Simulation summary

Gd₂O(CO₃)₂ (space group No. 150)
functional: DFT-HSE06
remark: the magnetic order is undecided
maximum on-site magnetic moment: 6.83 μB
μ_0M_s: 0.00 T
energy change from FM to the most stable non-FM ordering: 0.0 meV per magnetic atom

Ba₂U₂O₇ (space group No. 227)
functional: DFT-r2SCAN
maximum on-site magnetic moment: 0.91 μB
μ_0M_s: 0.00 T
energy change from FM to the most stable non-FM ordering: -6 meV per magnetic atom

Co₉Ti₃Si₁₆B₂O₅₀ (space group No. 2)
functional: r²SCAN+U+rVV10
remark: the magnetic order is undecided
maximum on-site magnetic moment: 2.61 μB
μ_0M_s: 0.34 T
energy change from FM to the most stable non-FM ordering: 0.0 meV per magnetic atom

Ba4IrO6 (space group R-3c)
functional: r²SCAN+rVV10
maximum on-site magnetic moment: 0.46 μB
μ_0M_s: 0.00 T